crystal	space group	case	functional	result
SrAg$_{2}$SiSe$_{4}$	I222	-	r²SCAN and r²SCAN+rVV10	refractive index n$_{a}$ (E ∥ a) 2.737; refractive index for polarisation parallel to the b-axis 2.638; n (E ∥ c) 2.456
YAB (yttrium aluminum borate)	-	-	r2SCAN	temperature derivative of thermal pressure in the a direction at 300 K 1.8 MPa/K; thermal pressure coefficient along the b axis at 300 K 1.8 MPa/K; temperature derivative of thermal pressure in the c direction at 300 K 2.9 MPa/K
BaZn$_{3}$ScGaO$_{7}$	P6$_{3}$mc	n-type conduction	HSE06 with spin–orbit coupling	Seebeck coefficient S at T = 600 K and doping concentration 1e+18 cm⁻³ -449 μV K⁻¹; Seebeck coefficient S at T = 600 K and doping concentration 1e+19 cm⁻³ -255 μV K⁻¹; Seebeck coefficient S at T = 600 K and doping concentration 1e+20 cm⁻³ -94 μV K⁻¹
BaLa2S4	Pnma	at 300 K	r²SCAN+rVV10	frequency at which the normalised accumulated lattice thermal conductivity for 100 nm crystallites reaches 50% 51 cm⁻¹; frequency at which the normalised accumulated lattice thermal conductivity for 100 nm crystallites reaches 90% 115 cm⁻¹